{"formula": "SnSi5C6", "sg": "P3m1", "xc": "DFT-r2SCAN", "formation energy [eV per atom]": -0.07}
{"formula": "B2 HfRu(1 1 0)", "case": "film 9.1 angstroms in thickness", "xc": "vdW-DF-cx", "surface energy [J/m²]": 2.80}
{"formula": "VO2 (vanadium(IV) oxide)", "sg": "I4_1/amd", "xc": "DFT-PBEsol", "density of states within about 0.4 eV of the Fermi level [states/eV per atom]": 0.618, "spin polarisation near the Fermi level [%]": 87.12, "largest spin moment on one atom [μB]": 0.810}
{"formula": "ordered Ta0.5Nb0.5P", "sg": "Imm2", "xc": "DFT-r2SCAN", "bulk modulus [GPa]": 204}
{"formula": "HfSnO4", "sg": "Cmmm", "xc": "DFT-PBE", "volume [Å³ per atom]": 12.7}
{"formula": "lonsdaleite elemental silicon", "case": "neutral interstitial Li, relative to the pure elements, supercell of 36 atoms", "xc": "DFT-PBE", "remark": "doubtful: it includes the strain energy of another functional's geometry", "formation energy [eV]": 0.31}
{"formula": "2H-carborundum(10-10)", "case": "slab thickness 13.3 Å, H-passivated", "xc": "HSE06@PBE", "ionization potential [eV]": 5.55}
{"formula": "InVP2Br2", "sg": "P-6m2", "case": "Si at the P position, 25% Si-doped", "xc": "DFT (LDA)", "density of states within about 0.4 eV of the Fermi level [states/eV per atom]": 0.611}
{"formula": "WMo2S3Se3", "sg": "Cm", "xc": "PBE+D3(BJ)", "calculated smallest direct gap [eV]": 1.349}
{"formula": "CuSn3O4", "sg": "Pmm2", "case": "sheet, 3-layer", "xc": "r²SCAN+rVV10", "cleavage energy [J/m²]": 0.45}
{"formula": "1T-HfS2", "sg": "P-3m1", "case": "sheet, 3 layers", "xc": "rev-vdW-DF2", "hole mass (harmonic mean over directions) [m_e]": 0.261}
{"formula": "Pd4Sb4Te3Se", "sg": "R3", "xc": "DFT-r2SCAN", "formation energy [eV per atom]": -0.39}
{"formula": "InOBr (indium oxide bromide)", "sg": "Pmmn", "case": "Cd at the In position, substituted fraction x = 1/8", "xc": "PBE+D3(BJ)", "lattice constant a [Å]": 3.635, "lattice constant b [Å]": 4.123, "lattice constant c [Å]": 8.679, "mean distance from the doped site to its 4 nearest neighbours [Å]": 2.312, "change in volume per atom [%]": 0.212}
{"formula": "Cd3HgZnTe5", "sg": "Cm", "xc": "HSE06@PBE", "calculated band gap [eV]": 1.22}
{"formula": "MgCd4ZnSe6", "sg": "Cm", "case": "neutral Se vacancy (site 5 of 6), relative to the pure elements, supercell of 36 atoms", "xc": "SevenNet-l3i5 (machine-learned potential)", "formation energy [eV]": 2.50}
{"formula": "ordered W0.5Mo0.5O3", "sg": "P4mm", "case": "neutral antisite Mo on the W sublattice, 32-site supercell", "xc": "DFT-PBE", "calculated gap between filled and empty levels [eV]": 0.145}